First-principles data

At the HSE06 level, AsO₈Sr₃V [R3m] shows a computed band gap of 5.61 eV. At the HSE06 level, Al₂As₅Ga₃ [I4̄m2] shows a computed band gap of 1.83 eV. Experiment gives Al0.40Ga0.60As (alloy, F-43m) a band gap of 1.92 eV (film, 296 K, band-edge photoluminescence peak energy, composition by AES). At the DD-r2SCANH level, F₂K [R3̄m] shows a computed band gap of 4.79 eV. At the HSE06 level, MgCu2HfTe4 [I-42m] (-1% biaxial strain in the (001) plane) shows a computed band gap of 1.77 eV.